Computed values

| Compound | Case | Method | Remark | 298 K enthalpy referenced to the isolated reactants [kJ mol⁻¹] |
|---|---|---|---|---|
| post-reactive complex for BCl3 + AlH(CH3)2 → BHCl2 + Al(CH3)2Cl (ligand exchange, gas phase) | singlet | PW6B95-D3(BJ)//ωB97X-D3(BJ) | not checked against measurements | -150.3 |
| intermediate of the gas-phase oxidative addition MoCp(CO)(NO) + CH4 → MoH(CH3)Cp(CO)(NO) | singlet, with both the old and the new bonds | PW6B95-D3(BJ)//ωB97X-D3(BJ) (ωB97X-V for some structures) | not checked against measurements | -43.3 |
| reactant complex of the gas-phase reaction Ru(C2H5)Cp(CO) + Si(OH)(OSiH3)3 → RuH(OSi(OSiH3)3)(C2H5)Cp(CO) | singlet; second reactant: a molecular model of a lone silanol; surface modeled: silica | r2SCAN-D4//ωB97X-D3(BJ) | not checked against measurements | -46.4 |
| pre-reaction complex of the gas-phase reaction CH3CH2OH + SiH(NH2)3 → H2 + Si(NH2)3(OCH2CH3) | singlet; second reactant: a molecular model of a hydride on nitride; surface modeled: silicon nitride | PW6B95-D3(BJ)//ωB97X-D3(BJ) | not checked against measurements | -25.7 |
| reactant-side complex (gas-phase ligand exchange, GaF3 + SiH2Cl2 → GaHF2 + SiHCl2F) | singlet | PBE0-D3(BJ)//ωB97X-D3(BJ) | not checked against measurements | -54.2 |
| pre-reaction complex of the gas-phase addition MoOF4 + N2H4 → Mo(NH2NH)(OH)F4 | singlet | PBE0-D3(BJ)//ωB97X-D3(BJ) | not checked against measurements | -64.7 |
| the reactant complex of the gas-phase silylation YCl3 + SiH4 → Y(SiH3)Cl2 + HCl | singlet | PBE0-D3(BJ)//ωB97X-D3(BJ) | not checked against measurements | -38.0 |
| product complex in the MoOCl2 + CH3Cl abstraction channel of the gas-phase MoOCl3 + CH3 reaction | triplet | PBE0-D3(BJ)//ωB97X-D3(BJ) | not checked against measurements | -64.5 |
| product complex for Si(OCH3)3(CH2CH2CH3) + Si(NH2)4 → Si(NH2)(OCH3)2(CH2CH2CH3) + Si(NH2)3(OCH3) in the gas phase | singlet; second reactant: a molecular model of an amino group; surface modeled: silicon nitride | PBE0-D3(BJ)//ωB97X-D3(BJ) | not checked against measurements | -35.9 |
| the reactant complex of the gas-phase oxidative addition IrH(CO)3 + NH3 → IrH2(NH2)(CO)3 | singlet | PBE0-D3(BJ)//ωB97X-D3(BJ) | not checked against measurements | -42.3 |
| the reactant complex of the gas-phase protolysis ZrF4 + CH3OH → Zr(CH3O)F3 + HF | singlet | PW6B95-D3(BJ)//ωB97X-D3(BJ) | not checked against measurements | -76.5 |
| the product complex of the gas-phase silylation MoO2(acac)2 + Si2H6 → MoO2(SiH3)(acac) + SiH3OC(CH3)(CHC(CH3)(O)) | singlet; acac: acetylacetonate | ωB97M-V//ωB97X-D3(BJ) | not checked against measurements | -3.3 |
| reactant complex (RC) of the protolysis SnCl2(g) + HCOOH(g) → Sn(HCOO)Cl(g) + HCl(g) | singlet | ωB97M-V//ωB97X-D3(BJ) | not checked against measurements | -82.1 |
| product complex of the gas-phase reaction Zr(N(CH3)2)4 + cyclo[NHSiH2NHSiH2] → Zr(cyclo[NSiH2NHSiH2])(N(CH3)2)3 + HN(CH3)2 | singlet; second reactant: a molecular model of a silazane ring of two Si; surface modeled: silicon nitride | ωB97M-V//ωB97X-D3(BJ) | not checked against measurements; a structure keeps a stray imaginary mode | -97.9 |
| product complex of the gas-phase ligand exchange SiH(N(CH3)2)3 + Al(CH3)3 → Si(CH3)(N(CH3)2)3 + AlH(CH3)2 | singlet | PBE0-D3(BJ)//ωB97X-D3(BJ) | not checked against measurements | -93.9 |
| post-reactive complex for TiI4 + Zn(C2H5)2 → Ti(C2H5)I3 + Zn(C2H5)I (ligand exchange, gas phase) | singlet | PBE0-D3(BJ)//ωB97X-D3(BJ) | not checked against measurements | -80.9 |
| post-reactive complex for TaF5 + Zn(C2H5)2 → Ta(C2H5)F4 + Zn(C2H5)F (ligand exchange, gas phase) | singlet | ωB97M-V//ωB97X-D3(BJ) | not checked against measurements | -74.5 |
| gas-phase association complex of Al(CH3)3 and cyclo-(NHSiH2NHSiH2) preceding formation of Al(NHSiH2NHSiH2CH3)(CH3)2 | singlet; second reactant: a molecular model of a silazane ring of two Si; surface modeled: silicon nitride | PBE0-D3(BJ)//ωB97X-D3(BJ) | not checked against measurements; a structure keeps a stray imaginary mode | -88.1 |
| an intermediate of the gas-phase ligand exchange Nb((CH3)3CN)(N(CH3)2)3 + AlH3 → NbH((CH3)3CN)(N(CH3)2)2 + AlH2(N(CH3)2) | singlet, with both the old and the new bonds | PW6B95-D3(BJ)//ωB97X-D3(BJ) | not checked against measurements | -165.9 |
| pre-reaction complex of the gas-phase addition WO2Cl2 + H2O → WO(OH)2Cl2 | singlet | PW6B95-D3(BJ)//ωB97X-D3(BJ) | not checked against measurements | -37.3 |
| the product complex of the gas-phase ligand exchange Nb(CH3O)5 + Si2H6 → NbH(CH3O)4 + CH3OSiH2SiH3 | singlet | PBE0-D3(BJ)//ωB97X-D3(BJ) | not checked against measurements | -4.9 |
| the reactant complex of the gas-phase protolysis SiH3N(CH3)2 + HCl → SiH3Cl + HN(CH3)2 | singlet | ωB97M-V//ωB97X-D3(BJ) | not checked against measurements | -30.2 |
| complex of Rh(CH2CHCH2)2(SiHCl2) with CH3CHCH2 resulting from gas-phase silyl group transfer between Rh(CH2CHCH2)3 and SiH2Cl2 | singlet | PBE0-D3(BJ)//ωB97X-D3(BJ) | not checked against measurements | -116.2 |
| the product complex of the gas-phase reaction Hf(CH3O)(MeCp)2(CH3) + B(OH)(OSiH3)2 → Hf(OB(OSiH3)2)(MeCp)2(CH3) + CH3OH | singlet; second reactant: a molecular model of boron's hydroxyl; surface modeled: silica | PBE0-D3(BJ)//ωB97X-D3(BJ) | not checked against measurements | -57.0 |